Calculated properties

| compound | functional | remark | ΔH‡ (298 K), one step, relative to separated reactants [kJ mol⁻¹] |
|---|---|---|---|
| gas-phase reaction Sn(tBu)(NMe2)3 + H2O → Sn(NMe2)3(OH) + isobutane | CCSD(T)//PBE0-D3(BJ) | not checked against measurements; the barrier from the reactants' complex may be much higher | 158.5 |